Computed values

| Formula | System | Theory | Remark | Result |
|---|---|---|---|---|
| bare α-Al2O3(0001) | band of the antisymmetric C-H stretch of CH3 bonded to Si (the higher in wavenumber of 2 such; 3 modes per cell) at the reacting site after the step SiMe3(NMe2) → SiMe3* + NMe2*, 1.4 nm² cell | rev-vdW-DF2 | the product may have lower forms | mean length of the stretching bonds 1.097 Å |
| otherwise H-terminated Si(110) | band of the Si-H stretch of SiH bonded to three Si (2 modes per cell) at the reacting site after the step SiH2Cl2(g) → SiH2Cl* + Cl* (at two bonded surface atoms (bare Si and bare Si)), cell area 1.3 nm² | r²SCAN+rVV10 | the product may have lower forms | mean length of the stretching bonds 1.490 Å; Cartesian force constant between the bond's two atoms (along the bond) 16.2 eV/Å² |
| α-cristobalite SiO₂(101) slab bearing 4.9 single silanols (≡Si-OH) per square nanometer of surface | band of the Si-O stretch of OH bonded to Si (mixed with the motion of the slab's own bonds; bend of OH bonded to Si; 3 modes per cell) at the reacting site after the step Hf-O-H* + HfCl4 → Hf-O-HfCl3* + HCl (earlier: HfCl4 binds at O-H and loses Cl as HCl, then H2O replaces the grafted group's Cl with OH, releasing HCl (three times)), cell area 1.6 nm² | DFT (PBEsol) | the product may have lower forms | mean length of the stretching bonds 1.626 Å |
| (0001) face of beta-Si₃N₄ carrying 6.0 NH₂ sites and 6.0 NH sites per nm² | band of the symmetric N-H stretch of hydrogen-bonded NH2 bonded to two Si (one mode per cell) at the reacting site after the step N-MoCl4* + NH3 → N-MoCl3(NH2)* + HCl (earlier: MoCl5 binds at N-H and loses Cl as HCl; one surface proton had also moved), cell area 1.5 nm² | DFT (PBEsol) | the product may have lower forms | mean length of the stretching bonds 1.071 Å |